First-principles data

SrGaO(BO3) (space group R3); HSE06; calculated band gap Eg 5.25 eV
Bi2CoFeO6 (space group No. 8); r2SCAN+U; calculated band gap Eg 2.06 eV